According to r2SCAN meta-GGA, a Ga atom (bonded to 4 O; 3.51 Å from the defect) at an O vacancy holding one H (charge +1; as H on metal; the missing O was bonded to 2 Ga and 2 Zn; nearest metals Ga at 1.9 Å, Zn at 2.0 Å, Zn at 2.3 Å, Ga at 2.4 Å and Ga at 3.2 Å) in amorphous ternary oxide containing gallium and zinc in a mole ratio of 5 to 1 (remark: such values missed their lab check; a learned potential made the glass) has a ⁷¹Ga quadrupole coupling C_Q (eQV_zz/h) of 15.0 MHz and a quadrupolar asymmetry parameter η<sub>Q</sub> of 0.39.

According to LAK on r2SCAN geometries, a Ga atom (bonded to 4 O; 3.60 Å from the defect) at interstitial H (charge -1; as H on metal; nearest metals In at 1.7 Å, In at 2.0 Å, Ga at 3.2 Å, Ga at 3.5 Å and In at 3.5 Å) in amorphous ternary oxide containing indium and gallium in a mole ratio of 1 to 1 (remark: such values missed their lab check; a learned potential made the glass; usually not the lowest form at this charge; includes a lasting rearrangement of the glass) has a ⁷¹Ga quadrupole coupling C_Q (eQV_zz/h) of 20.2 MHz.

At the HSE06 on r2SCAN geometries level, a Ga atom (with a share of the trapped electrons; neighbours O at 1.86, 1.86 and 1.88 Å; nearest metal Zn at 2.45 Å; 1.96 Å from the defect) at an O vacancy (charge 0; the missing O was bonded to 1 In, 1 Ga and 1 Zn; nearest metals Zn at 1.3 Å, Ga at 2.0 Å, In at 2.4 Å, Ga at 3.2 Å and Ga at 3.5 Å) in InGaZnO<sub>4</sub> (amorphous, quench rate = 270 K/ps) (remark: such values missed their lab check; a learned potential made the glass; the sign means little, as η is near 1) shows a ⁷¹Ga quadrupole coupling C_Q (eQV_zz/h) of -8.1 MHz and a quadrupolar asymmetry parameter η<sub>Q</sub> of 0.94.

At the HSE06 on r2SCAN geometries level, a Ga atom (bonded to 5 O; 3.67 Å from the defect) at an O vacancy holding two H (charge 0; as two H on metals; the missing O was bonded to 3 In; nearest metals In at 2.1 Å, In at 2.1 Å, In at 2.1 Å, Ga at 3.2 Å and Zn at 3.7 Å) in amorphous multicomponent oxide with In, Ga and Zn cations in a mole ratio of 1:2:1 (remark: such values missed their lab check; a learned potential made the glass) shows a ⁷¹Ga quadrupole coupling C_Q (eQV_zz/h) of -11.4 MHz.

At the HSE06 on r2SCAN geometries level, a Ga atom (bonded to 4 O; 2.59 Å from the defect) at interstitial H (charge -1; as H on metal; nearest metals In at 2.0 Å, Ga at 2.1 Å, In at 2.2 Å, Ga at 2.6 Å and Ga at 3.0 Å) in amorphous multicomponent oxide with In, Ga and Zn cations in a mole ratio of 2:2:1 (remark: such values missed their lab check; a learned potential made the glass; usually not the lowest form at this charge) shows a ⁷¹Ga quadrupole coupling C_Q (eQV_zz/h) of -19.2 MHz.

At the r2SCAN meta-GGA level, a Ga atom (bonded to 4 O; 2.97 Å from the defect) at interstitial H (charge +1; as a hydroxyl; nearest metals Zn at 2.5 Å, In at 2.7 Å, Ga at 2.8 Å, Ga at 3.0 Å and In at 3.1 Å) in amorphous multicomponent oxide with In, Ga and Zn cations in a mole ratio of 3:1:2 (remark: such values missed their lab check; a learned potential made the glass; the structure isn't a minimum in HSE06) shows a ⁷¹Ga quadrupole coupling C_Q (eQV_zz/h) of 13.5 MHz and a quadrupolar asymmetry parameter η<sub>Q</sub> of 0.32.

According to HSE06 on r2SCAN geometries, a Ga atom (bonded to 4 O; 3.99 Å from the defect) at interstitial H (charge +1; as a hydroxyl; nearest metals Zn at 2.4 Å, Ga at 2.4 Å, Ga at 2.5 Å, Ga at 2.5 Å and Zn at 2.6 Å) in amorphous multicomponent oxide with In, Ga and Zn cations in a mole ratio of 1:3:6 (remark: such values missed their lab check; a learned potential made the glass; includes a lasting rearrangement of the glass) has a ⁷¹Ga quadrupole coupling C_Q (eQV_zz/h) of 16.6 MHz.

According to r2SCAN meta-GGA, a Ga atom (bonded to 4 O; 3.77 Å from the defect) at an O vacancy holding one H (charge -1; as H on metal; the missing O was bonded to 3 Ga; nearest metals Ga at 1.3 Å, Ga at 1.8 Å, Ga at 2.5 Å, Ga at 3.0 Å and Ga at 3.1 Å) in amorphous Ga2O3 (remark: such values missed their lab check; a learned potential made the glass; metals trap two of the electrons, and in HSE06 such forms are almost never as stable as charge +1) has a ⁷¹Ga quadrupole coupling C_Q (eQV_zz/h) of 12.0 MHz and a quadrupolar asymmetry parameter η<sub>Q</sub> of 0.86.

According to LAK on r2SCAN geometries, a Ga atom (bonded to 4 O; 3.35 Å from the defect) at an O vacancy holding two H (charge 0; as two H on metals; the missing O was bonded to 1 In and 3 Ga; nearest metals Ga at 2.1 Å, Ga at 2.1 Å, In at 2.3 Å, Ga at 2.8 Å and In at 3.5 Å) in amorphous ternary oxide containing indium and gallium in a mole ratio of 1 to 5 (remark: such values missed their lab check; a learned potential made the glass) has a ⁷¹Ga quadrupole coupling C_Q (eQV_zz/h) of 21.2 MHz.

At the r2SCAN meta-GGA level, a Ga atom (with a share of the trapped electrons; neighbours O at 1.90, 1.93 and 1.97 Å; nearest metal Zn at 2.41 Å; 2.93 Å from the defect) at an O vacancy holding one H (charge -1; as H on metal; the missing O was bonded to 1 Ga and 2 Zn; nearest metals Zn at 1.8 Å, Zn at 2.1 Å, Zn at 2.7 Å, Zn at 2.7 Å and Ga at 2.9 Å) in amorphous Ga-Zn oxide (Ga:Zn = 1:5) (remark: such values missed their lab check; a learned potential made the glass; metals trap two of the electrons, and in HSE06 such forms are almost never as stable as charge +1) shows a ⁷¹Ga quadrupole coupling C_Q (eQV_zz/h) of 36.0 MHz and a quadrupolar asymmetry parameter η<sub>Q</sub> of 0.48.

According to HSE06 on r2SCAN geometries, a Ga atom (bonded to 4 O; 3.58 Å from the defect) at interstitial H (charge +1; as a hydroxyl; nearest metals Ga at 2.4 Å, Zn at 2.5 Å, Zn at 2.6 Å, Ga at 2.8 Å and Zn at 3.1 Å) in amorphous ternary oxide containing gallium and zinc in a mole ratio of 1 to 2 (remark: such values missed their lab check; a learned potential made the glass) has a ⁷¹Ga quadrupole coupling C_Q (eQV_zz/h) of -11.1 MHz.

According to HSE06 on r2SCAN geometries, a Ga atom (with a share of the trapped electrons; neighbours O at 1.85, 1.89 and 1.97 Å; nearest metal In at 2.64 Å; 1.71 Å from the defect) at an O vacancy (charge 0; the missing O was bonded to 3 In and 1 Ga; nearest metals Ga at 1.7 Å, In at 2.2 Å, In at 2.5 Å, In at 2.6 Å and Zn at 3.1 Å) in amorphous multicomponent oxide with In, Ga and Zn cations in a mole ratio of 1:3:2 (remark: such values missed their lab check; a learned potential made the glass; the sign means little, as η is near 1) has a ⁷¹Ga quadrupole coupling C_Q (eQV_zz/h) of -24.8 MHz and a quadrupolar asymmetry parameter η<sub>Q</sub> of 0.99.

According to LAK on r2SCAN geometries, a Ga atom (with a share of the trapped electrons; neighbours O at 1.91, 1.98, 2.00 and 2.13 Å; nearest metal Ga at 2.67 Å; 1.66 Å from the defect) at an O vacancy (charge 0; the missing O was bonded to 1 In and 2 Ga; nearest metals Ga at 1.3 Å, Ga at 1.7 Å, In at 2.5 Å, Ga at 3.1 Å and Ga at 3.4 Å) in amorphous In-Ga-Zn oxide (In:Ga:Zn = 1:4:1) (remark: such values missed their lab check; a learned potential made the glass) has a ⁷¹Ga quadrupole coupling C_Q (eQV_zz/h) of -9.6 MHz and a quadrupolar asymmetry parameter η<sub>Q</sub> of 0.85.

According to r2SCAN meta-GGA, a Ga atom (neighbours O at 1.82, 1.83, 1.85 and 1.98 Å; nearest metal In at 3.09 Å; 2.33 Å from the defect) at interstitial H (charge +1; as a hydroxyl; nearest metals Ga at 2.3 Å, Zn at 2.5 Å, In at 2.7 Å, Ga at 2.7 Å and Zn at 2.8 Å) in amorphous multicomponent oxide with In, Ga and Zn cations in a mole ratio of 2:1:1 (remark: such values missed their lab check; a learned potential made the glass) has a ⁷¹Ga quadrupole coupling C_Q (eQV_zz/h) of 25.4 MHz and a quadrupolar asymmetry parameter η<sub>Q</sub> of 0.22.

At the HSE06 on r2SCAN geometries level, a Ga atom (bonded to 5 O at 1.86 to 2.20 Å) in amorphous multicomponent oxide with In, Ga and Zn cations in a mole ratio of 4:1:1 (undefected host, quenched structure no. 1) (remark: such values missed their lab check; a learned potential made the glass) shows a ⁷¹Ga quadrupole coupling C_Q (eQV_zz/h) of 23.7 MHz.

At the r2SCAN meta-GGA level, a Ga atom (bonded to 4 O; 2.80 Å from the defect) at interstitial H (charge -1; as H on metal; nearest metals In at 1.9 Å, Ga at 2.0 Å, Ga at 2.1 Å, Ga at 2.8 Å and Zn at 3.4 Å) in amorphous In-Ga-Zn oxide (In:Ga:Zn = 4:2:3) (remark: such values missed their lab check; a learned potential made the glass; usually not the lowest form at this charge) shows a ⁷¹Ga quadrupole coupling C_Q (eQV_zz/h) of 16.3 MHz and a quadrupolar asymmetry parameter η<sub>Q</sub> of 0.58.